DFT results

* amorphous InGaZnO4 of low density (5.53 g/cm³), O atom (bonded to 2 In and 1 Ga; 2.22 Å from the defect) at interstitial H (charge +1; as a hydroxyl; nearest metals In at 2.5 Å, Zn at 2.6 Å, In at 2.6 Å, Zn at 2.7 Å and Ga at 2.9 Å): DFT-r2SCAN (remark: such values missed their lab check; a learned potential made the glass; includes a lasting rearrangement of the glass) ¹⁷O quadrupolar coupling constant C_Q 5.57 MHz, η_Q 0.64